Simulation summary

| Compound | System | Theory | Remark | Solute segregation energy, referenced to a substitutional site in bulk Rh (negative values favour segregation) [eV] |
|---|---|---|---|---|
| zinc impurity at the CSL Σ9 (114)[1-10] symmetric tilt boundary in fcc rhodium | solute swapped for a Rh atom 0.7 Å from the plane of the boundary, one per 1.23 nm² of boundary area | DFT (r2SCAN) | this method missed its lab check | -0.17 |